## BeZnGe$_2$N$_4$ (I-4, tetragonal)
r2SCAN results
unit cell dimension a: 4.357 Å
cell length c: 8.660 Å
mass density: 5.568 g/cm^3
avg. NN distance r$_{NN}$: 1.845 Å